Simulation summary

Compound  Space group  Case  Functional  net atomic charge of Gd from Bader analysis, defect charge state 0 [e]
BiSbTe3  No. 10  Gd atom occupying a Sb lattice site, alloy with ordered site occupancies  r2SCAN+rVV10  1.71